DFT results

When MoCuAl10 (space group P-1) is calculated with r2SCAN meta-GGA, the density of states within about 0.4 eV of the Fermi energy is 0.469 states/eV per atom. When NiCu3Ba2P8 (space group P-4m2) is calculated with r2SCAN meta-GGA, the ΔEf is -0.61 eV/atom. When a neutral Sn vacancy defect (Vac_Sn) (site 2 of 3) in Sn3Ge8C3 (space group Cm) (42-atom cell, from the pure elements) is calculated with PET-OMat-S (machine-learned potential), the E_form is 1.00 eV. We ran r2SCAN meta-GGA on a Zn atom occupying a Co lattice site (Zn_Co) (13-fold site) in PdCo4Ti5 (space group P4/mmm) (1 in 16) (remark: doubtful: the cell isn't fully relaxed) and found that its energy of substitution is 0.59 eV. We ran r2SCAN meta-GGA on Nb5Ir4Rh (space group P4/mmm) and found that its density of states within about 0.2 eV of the Fermi energy is 0.787 states/eV per atom. When Co2Ge (space group P4/nmm) is calculated with PBEsol+DMFT, the maximum PM-phase persistent d-shell moment is 0.433 μB and the largest instantaneous d-electron local moment is 1.465 μB. When a vanadium atom occupying a Cu lattice site in stannite-type SnZnCu2S4 (1 in 8) is calculated with r2SCAN meta-GGA (remark: doubtful: the moment doesn't fit the electron count, so bands are partly filled on this k-mesh), the total spin moment per cell is 3.308 μB and the maximum local spin moment is 2.345 μB. We ran r2SCAN-L on neutral H in an interstitial position (H_i) in Al3BN2P2 (space group P3m1) (32-atom cell, from the pure elements) (remark: doubtful: it includes the strain energy of another functional's geometry) and found that its E_form is 0.65 eV.